Simulation summary

| Formula | Space group | Theory | Total magnetic moment per atom [μ_B/atom] |
|---|---|---|---|
| trigonal EuLaZn3In | P3m1 | PBEsol+SOC | 1.19 |